DFT results

r²SCAN run on Pt3Pb2Te2 (space group R-3m) finished: ρ_calc = 12.44 g/cc, atomization energy per atom = 4.16 eV per atom, total density of states (TDOS) at EF = 0.42 per eV per atom
r²SCAN run on Ag2AuGe (space group Pmmn) finished: G-modulus = 16 GPa, Young's modulus E = 47 GPa
r²SCAN run on Tc3Co(30-31) (space group P6_3/mmc), spin-unpolarized finished: surface energy = 3.1 J/m2
r²SCAN run on CmTi2O6 (space group C2/m) finished: highest magnetic moment on any atom = 5.69 μ_B, spontaneous magnetization = 0.63 T
r²SCAN run on Y3HfN4 (space group R-3m), dilute solid solution of oxygen finished: ΔH_sol(O on N site) = -6.54 eV, enthalpy of solution of O substituting for N at the solubility limit = 0.04 eV, relaxation volume of O on the N site = -2.0 Å³
r²SCAN run on Hf2Ru5Ga2 (space group P-3m1) finished: calculated band gap Eg = 0.0 eV
r²SCAN run on Pr2VO4(AsO4) (space group I-4m2) finished: ρ_calc = 5.04 g/cc, energy relative to the most stable decomposition products = 2 meV per atom
r²SCAN+U run on Ti3Nb2O10 (space group P42/mnm) finished: G-modulus = 90 GPa, Young's modulus E = 235 GPa
an independent-particle absorption spectrum (r²SCAN, shifted to HSE06's gap) run on TlZnScSe3 (space group R3m), gap: HSE06, wavelength: 589, thickness: 500 finished: calculated optical absorption edge minus bandgap = 0.74 eV, refractive index at 589 nm = 3.13, double refraction for 589 nm light = 0.229
r²SCAN+rVV10, against HSE06's band edges run on ordered SnTe0.5S0.5 (space group P2_1/m), hydrogen in an interstitial position (H_i) finished: donor level below the CBM = 0.47 eV, energy of the defect's acceptor level (E_VBM = 0) = 0.33 eV, depth of the deepest CTL from the closest band edge = 0.33 eV, H⁺ interstitial formation energy at the valence band edge = 1.32 eV
r²SCAN run on Ti2GaSi3(001) (space group Pmma), slab: large finished: H adsorption energy (r2SCAN) = -0.09 eV, r2SCAN-calculated adsorption energy E_ads for CO = -1.37 eV, E_ads(H) − E_ads(CO) (r²SCAN) = 1.29 eV
r²SCAN run on silicon(IV) oxide (SiO2) (space group I-42d), (100) face finished: ionization potential = 5.5 eV [experiment: SiO2 (amorphous): ionisation energy 9.4 eV]
a search for surface states (r²SCAN+rVV10) run on ZnBe3Se4 (space group C2) (remark: may differ on a face or cut of like energy) finished: calculated band gap narrowing due to unoccupied surface states = 0.25 eV, calculated in-gap extent of occupied surface states above the bulk VBM = 0.00 eV, calculated total extent of surface states into the band gap = 0.25 eV
G0W0 with spin-orbit coupling run on Bi3AsO6 (space group P2_1) finished: calculated band gap Eg = 3.1 eV
HSE run on LuTh2GeSi4 (space group Amm2) finished: net spin moment = 0.0 μB/atom
r²SCAN run on Sr6PtTi5O18 (space group C2/m) finished: ρ_calc = 5.77 g/cc, energy relative to the most stable decomposition products = -2 meV per atom, atomization energy per atom = 6.20 eV per atom